First-principles data

| Formula | Symmetry | Theory | Result |
|---|---|---|---|
| hexagonal TaLaB4 | P6/mmm, #191 | r2SCAN | interband ε2 (3 eV) 15; interband ε2 (5 eV) 11 |
| monoclinic Zn8IrNi2 | C2/m, #12 | r2SCAN | interband ε2 (3 eV) 16; interband ε2 (5 eV) 9.2 |
| orthorhombic Al2CuY | Cmcm, #63 | r2SCAN | interband ε2 (3 eV) 13; interband ε2 (5 eV) 7.4 |
| rock-salt LuBi | Fm-3m | r2SCAN+rVV10 | interband ε2 (3 eV) 14; interband ε2 (5 eV) 10 |
| tetragonal CuRh3Y2Si4 | P-4m2, #115 | r2SCAN | interband ε2 (0.5 eV) 99; interband ε2 (0.75 eV) 63; interband ε2 (1 eV) 37; interband ε2 (1.25 eV) 23; interband ε2 (1.5 eV) 17; interband ε2 (2 eV) 9.9 |
| tetragonal Ga2Pd9Sc | P4/mmm, #123 | r2SCAN | interband ε2 (0.5 eV) 56; interband ε2 (0.75 eV) 46; interband ε2 (1 eV) 40; interband ε2 (1.25 eV) 31; interband ε2 (1.5 eV) 25; interband ε2 (2 eV) 26 |
| tetragonal Zn4AuLa2Si3 | P-4m2, #115 | r2SCAN | interband ε2 (0.5 eV) 43; interband ε2 (0.75 eV) 31; interband ε2 (1 eV) 33; interband ε2 (1.25 eV) 29; interband ε2 (1.5 eV) 26; interband ε2 (2 eV) 25 |
| orthorhombic PtRhW2 | Cmmm, #65 | r2SCAN | interband ε2 (3 eV) 24; interband ε2 (5 eV) 14 |
| SrMg2Pd2 | I4/mmm | r2SCAN | interband ε2 (3 eV) 4.9; interband ε2 (5 eV) 3.0 |
| hexagonal Pd6Ge2As | P-62m, #189 | r2SCAN | interband ε2 (0.5 eV) 34; interband ε2 (0.75 eV) 26; interband ε2 (1 eV) 25; interband ε2 (1.25 eV) 29; interband ε2 (1.5 eV) 28; interband ε2 (2 eV) 26 |
| hexagonal Sn3Pt2Sc3 | P-62m, #189 | r2SCAN | interband ε2 (3 eV) 15; interband ε2 (5 eV) 9.2 |
| tetragonal GaIrCoNb | I-4m2, #119 | r2SCAN | interband ε2 (0.5 eV) 46; interband ε2 (0.75 eV) 32; interband ε2 (1 eV) 34; interband ε2 (1.25 eV) 33; interband ε2 (1.5 eV) 30; interband ε2 (2 eV) 29 |